monoclinic HfO₂ (space group P2₁/c, monoclinic), defect pair of the oxygen vacancy and a tungsten substitutional on hafnium (V(O)–W(Hf)), charge -2, spin 1, on the O site with 3 Hf at a mean 2.08 Å, about C1 symmetry, nucleus: Hf with 6 O at 2.06 to 2.38 Å and 1 W at 2.75 Å, 2.75 Å from the atom with the most spin
functional: HSE06
remark: hardly checked against measurements for such a metal; the ground state is unsure; the isotropic part lacks core polarization
¹⁷⁷Hf HFC principal value Aii (lowest in magnitude): -22.1 MHz
¹⁷⁷Hf HFC principal value Aii (second largest in magnitude): -23.5 MHz
¹⁷⁷Hf principal hyperfine coupling constant (largest in magnitude): -25.2 MHz